zinc platinum hydride (ZnPtH6) in R-3 | DFT-r2SCAN | volume per atom: 8.5 Å³ per atom
NiSiO3 in R-3 | MACE-MPA-0 (machine-learned potential) | lowest zone-center optical phonon frequency (negative if imaginary): 163.4 cm^-1
cesium ytterbium chloride (Cs2YbCl4) in I4/mmm, -0.75% biaxial strain in the (001) plane | r2SCAN50 | calculated minimum direct band gap: 6.905 eV | E_strained − E_unstrained: 0.657 meV/atom | average in-plane stress (σxx + σyy)/2 (tensile > 0): -0.388 GPa
Al3BN4 in P-43m | rev-vdW-DF2 | calculated Eg: 3.41 eV